First-principles data

When In at the Zn position (site 1 of 3) in Cd₅Se₆Te₂Zn₃ (R3m) (site fraction 1/9) is calculated with PBEsol (remark: doubtful: it relaxed to a cell whose proportions differ from the given one's by over 8%), the M_tot per cell is 0.105 μ_B and the highest spin magnetic moment among all atomic sites is 0.022 μ_B.
We ran PBEsol on a (110) slab of intermetallic V₃Rh₂ (I4/mmm) (8.3 Å thick film) and found that its calculated VBM–CBM gap is 0.0 eV.
We ran PBEsol on Ag at the Rh position in intermetallic HfRhNi₄ (F4̄3m) (site fraction 1/4) and found that its a is 6.669 angstrom, its average bond length at the dopant site (16 nearest neighbors) is 2.817 angstrom and its relative change in mean atomic volume is 0.919 %.
When Cd at the Ga position in gallium aluminum nitride (Ga₂Al₃N₅) (Imm2) (site fraction 1/10) is calculated with HSE06 (remark: doubtful: the cell isn't fully relaxed), the ΔE_sub is 4.5 eV.
When a neutral Se monovacancy (next to 4 Zn) in beryllium cadmium zinc selenide (Be₂CdZn₂Se₅) (R3m) (40-atom simulation cell) is calculated with HSE06, the calculated largest gap near E_F is 1.861 eV and the calculated highest occupied to lowest unoccupied eigenvalue gap is 1.861 eV.
When a (010) film of MgTe (about 14 Å thick) is calculated with HSE12, the calculated VBM–CBM gap is 3.5 eV.
We ran PBEsol on a (112̄0) slab of intermetallic CoNi₂Cu (R3̄m) (6.2 Å thick film) and found that its E_vac − E_F is 4.6 eV.
When CrFO₄P (C2/c) is calculated with LDA+U, the highest spin magnetic moment among all atomic sites is 2.122 μ_B.
We ran r2SCAN on intermetallic Co₂AgCu (R3̄m) and found that its magnetic moment is 0.9 μ_B/atom.
We ran r2SCAN on a (100) slab of intermetallic Co₂NiCu (I4̄m2) (7.0 Å thick film) and found that its DOS near E_F (about ±0.2 eV) is 0.743 states/eV per atom, its spin polarization around the Fermi energy is -70.60 % and its highest spin magnetic moment among all atomic sites is 1.984 μ_B.
When the (110) surface of Ti5Ru4Al (P4/mmm) (8.7 Å film) is calculated with r2SCAN, the DOS near E_F (about ±0.2 eV) is 0.704 states/eV per atom.
When C substituting for P in Sc8P3S4O (R-3m) (1 in 6) is calculated with HSE06, the ΔE_sub is 1.2 eV.
When a neutral In vacancy (site 3 of 3) in InAlP2 (Pmm2) (24-atom cell) is calculated with r2SCAN (remark: doubtful), the M_tot per cell is 2.948 μ_B and the highest spin magnetic moment among all atomic sites is 0.293 μ_B.
When a neutral Cu monovacancy in intermetallic AgCu₂Al₄ (R3̄m) (28-atom simulation cell) is calculated with r2SCAN+SOC, the DOS near E_F (about ±0.4 eV) is 0.288 states/eV per atom.
We ran optB88-vdW on the (11-20) surface of Ti2Nb2C3N (R-3m) (7.7 Å film) and found that its DOS near E_F (about ±0.2 eV) is 0.393 states/eV per atom.
When a (112̄0) slab of As₂In₅N₂Sb (R3m) (4.0 Å thick film) is calculated with HSE06, the calculated smallest direct gap is 2.048 eV.